DFT results

## MoHCp2 adsorbed on Si-terminated tetragonal MoSi2(112)
rev-vdW-DF2 results
remark: this method missed its lab check
E_form (ref. Mo(s), CH4(g), H2(g)): 10.06 eV

## a rearranged form of fluorinated rutile TiO2(110), with terminal F and bridging F, after adsorbing 3.5 HF per nm², 1.15 nm² cell
rev-vdW-DF2//r2SCAN+rVV10 results
remark: a rebuilt layer, which a real surface needn't reach; sensitive to the slab's thickness
ΔV_vac relative to the unmodified surface, referenced to the bulk-like potential in the slab interior: -0.48 eV